Crystal  Space group  System  Method  Remark  Result
monoclinic Si3GeC6  No. 8  -1.2% uniaxial strain along [100]  SevenNet-0 (machine-learned potential)  -  strain-induced change in total energy 1.340 meV/atom; uniaxial tensile stress (negative in compression) -3.709 GPa
cubic Nb6GaPt  No. 200  -  SevenNet-0 (machine-learned potential)  -  longitudinal wave velocity of the polycrystalline aggregate 4.976 km s⁻¹; aggregate shear-wave velocity VS 2.207 km s⁻¹; Debye temperature (elastic) 284.8 K
YSnGe  P63/mmc  -  r²SCAN  -  V/N 25 Å³/atom
orthorhombic LaPdGa2  No. 63  -  BEEF-vdW  -  V/N 22 Å³/atom
orthorhombic WAu3  No. 59  -0.75% uniaxial strain along [010]  OFR2  -  electronic DOS in a window of about ±0.2 eV centered on the Fermi energy 1.082 states/eV per atom; strain-induced change in total energy 0.424 meV/atom; uniaxial tensile stress (negative in compression) -1.023 GPa
Rb2NiCl5  I4mm  -  mBJ  -  electron band mass 3.94 m_e
hexagonal TaCo3B2  No. 191  -  HSE  -  lowest ω_opt(Γ) (< 0 if imaginary) 92.54 1/cm
C17H15AsO4  P1  -  rVV10  doubtful: the cell isn't fully relaxed  V/N 10 Å³/atom
orthorhombic Ti2Al7  No. 69  -  SevenNet-l3i5 (machine-learned potential)  -  ΔEf -0.3 eV/atom
rhombohedral W4Mn3  No. 166  -  HSE  doubtful: it includes the strain energy of another functional's geometry  ΔEf 0.4 eV/atom
tetragonal Ru2Co11NiZn2  No. 139  +2% biaxial strain in the (001) plane  r²SCAN  -  magnetization M 1.5 μ_B/atom
VWZn  P3m1  -  r²SCAN  -  ΔEf 0.1 eV/atom
Cd2Hg3Se2TeS2  Pm  at 3 GPa  HSE  -  calculated minimum direct energy gap 0.529 eV
trigonal NaCaSbCl6  No. 149  -  GGA-PBEsol  -  unit cell dimension a 6.871 Å; length of lattice vector c 6.080 Å; mass density 2.655 g/cm³; average distance from each atom to its closest neighbor 2.683 Å
rhombohedral Ga2B5N6P  No. 160  +2% biaxial strain in the (0001) plane  GGA-PBEsol  -  V/N 8 Å³/atom
trigonal MgCdHg2Se4  No. 156  -3% biaxial strain in the (0001) plane  PET-OMAD-S (machine-learned potential)  -  strain-induced change in total energy 12.37 meV/atom; half-trace of the in-plane stress tensor (compression negative) -2.383 GPa
RbAgRuCl6  P312  -  HLE17  doubtful: the cells may be in different spin or electronic states, so their differences needn't come from the stated change  highest spin moment of any atom 1.486 Bohr magnetons
tetragonal Mg3Ag2P2S  No. 123  at 4 GPa  LAK  -  electronic DOS in a window of about ±0.2 eV centered on the Fermi energy 0.340 states/eV per atom
rhombohedral BaTa2As2O11  No. 166  +1.5% shear strain between [1-100] and [11-20]  GGA-PBEsol  -  calculated band gap Eg 2.7 eV
beta′-CuZn  -  -0.75% biaxial strain in the (111) plane  PET-OMAD-S (machine-learned potential)  -  lowest ω_opt(Γ) (< 0 if imaginary) 202.4 1/cm
tetragonal La2In2O4I3Br  No. 107  -  optB88-vdW  -  V/N 24 Å³/atom
Ta2NiSi2  P4/mbm  -  PET-OMat-S (machine-learned potential)  -  V/N 14 Å³/atom
IrNiCu2  C2/m  -1% biaxial strain in the (100) plane  r²SCAN  -  electronic DOS in a window of about ±0.2 eV centered on the Fermi energy 0.853 states/eV per atom; average Fermi velocity 3.190 10⁵ m/s; strain-induced change in total energy 3.606 meV/atom; half-trace of the in-plane stress tensor (compression negative) -4.995 GPa
tetragonal TiFe2In  No. 123  spins 90° spiral  DFT-LDA  -  calculated band gap Eg 0.0 eV
monoclinic MgSn2Br6  No. 12  -  r²SCAN+rVV10  -  average distance from the Br site to its 3 nearest neighbors 2.911 Å
tetragonal Mg2Zn3S4Se  No. 119  -  GGA-PBEsol  -  ΔEf -1.0 eV/atom
monoclinic CoNi2  No. 12  -1% uniaxial strain along [010]  PBEsol+DMFT  -  largest long-lived d-shell local moment in the paramagnetic state 1.058 Bohr magnetons; max. d-shell μ_inst 1.684 Bohr magnetons; quasiparticle mass renormalization 2.437
orthorhombic Pb2Sc2O5  No. 55  at 6 GPa  SevenNet-0 (machine-learned potential)  -  V/N 14 Å³/atom
tetragonal Ti8Fe3Ag  No. 123  -  PET-OMat-S (machine-learned potential)  without LO-TO splitting  highest-frequency Γ mode without LO–TO splitting 344 1/cm
tetragonal BaMg2LaFe  No. 123  -1% biaxial strain in the (001) plane  TM  -  V/N 27 Å³/atom
orthorhombic MgS  No. 63  -  DD-RSH-CAM  -  calculated minimum direct energy gap 4.918 eV
CoAlCl6  C2/m  -  r²SCAN+rVV10  doubtful  electron band mass 5.73 m_e